DFT results

At the r2SCAN+rVV10 with HSE06 band edges level, Co(0001) on rutile-type ZnF2(110) shows an electron barrier of 1.41 eV.
According to r2SCAN+rVV10 with HSE06 band edges, the HfN(100)/ML MoSSe (Se side down) junction (remark: this method failed a lab check: a barrier's change between two contacts, against spectra) has an electron barrier of 0.385 eV and a hole barrier of 1.562 eV.
According to r2SCAN, the VSi2/Si(001) interface, with interfacial Y has an interface energy of 1.28 J/m².
At the r2SCAN+rVV10 level, the cubic CdSe(110)/orthorhombic SrH2(011) interface shows a work of separation of 1.18 J/m², a shortest distance across of 1.88 Å and an interface dipole of 1.65 eV.
At the r2SCAN+rVV10 level, the orthorhombic W2C(010)/monoclinic Nb2Se(001) interface shows a work of separation of 2.87 J/m², a shortest distance across of 2.13 Å and a contact potential of 1.13 eV.
According to r2SCAN with HSE06 band edges, LaRh2 on GaN(000-1) (remark: this method failed its lab check) has an electron barrier of 0.57 eV and a hole barrier of 2.58 eV.
At the r2SCAN with HSE06's opening level, an a-SiO2/mostly crystalline HfO2 interface with a 75/25 Ca/Li mixed-oxide layer (remark: a learned potential made the glass) shows a computed slab gap of 4.931 eV.
According to r2SCAN+rVV10 with HSE06 band edges, tetragonal AgAlTe2(103)/tetragonal CuInTe2(103), lattice match 2 (remark: not checked against measurements) has a valence offset (film less substrate) of -0.44 eV and a conduction offset (film less substrate) of 0.69 eV.
According to r2SCAN+rVV10 with HSE06 band edges, hexagonal NbN(10-12) on top of cubic NiO(100) (remark: this method failed a lab check: a barrier's change between two metals on one substrate) has an electron barrier of 2.58 eV and a hole barrier of 2.05 eV.
According to r2SCAN, Ga in Pt at 800 K has a segregation energy at the deepest site of -0.536 eV and a volume added per dissolved atom of -1.340 Å³.
According to r2SCAN, the Cr3Ge/ZnS(110) interface has an interface energy of 1.70 J/m².
According to r2SCAN, a-Ta0.6Ba0.4O1.9 deposited on GaN (remark: a learned potential made the glass) has an insulator density of 6.289 g/cm³ and an insulator's optical permittivity of 3.356.
According to r2SCAN+rVV10 with HSE06 band edges, cubic NbIr3(110) on top of cubic Mg2Ge(110) (remark: this method failed a lab check: a barrier's change between two metals on one substrate) has an electron barrier of 0.28 eV and a hole barrier of 0.14 eV.
At the r2SCAN+rVV10 level, Fm-3m Rb2TeCl6(100) on I4/mmm SrO2(001) shows a work of separation of 0.19 J/m², a shortest distance across of 3.10 Å and an interface dipole of -0.32 eV.
At the r2SCAN+rVV10 with HSE06 band edges level, cubic ZnSe(110)/tetragonal Ga2AsP(112) [zincblende (110)], lattice match 2 (remark: not checked against measurements) shows a valence offset (film less substrate) of -0.83 eV and a conduction offset (film less substrate) of -0.25 eV.
According to r2SCAN+rVV10, the cubic ScPd3(111)/cubic Ir(111) interface has a work of separation of 4.60 J/m², a shortest distance across of 2.76 Å and a contact potential of -1.06 eV.